First-principles data

CaLaB12 in P4/mmm, #123 by DFT-r2SCAN => width of the hyperbolic frequency range 0.00 eV, avg. Im ε_inter for λ from 800 to 2500 nm 3.9
Mg2ZnGa in P4/mmm by DFT-r2SCAN => width of the hyperbolic frequency range 0.00 eV, avg. Im ε_inter for λ from 800 to 2500 nm 32
Fe3GaAl in R-3m, #166 by DFT-r2SCAN => width of the hyperbolic frequency range 0.00 eV, avg. Im ε_inter for λ from 800 to 2500 nm 35
CaPt2Si2 in I4/mmm, #139 by DFT-r2SCAN => width of the hyperbolic frequency range 0.00 eV, avg. Im ε_inter for λ from 800 to 2500 nm 29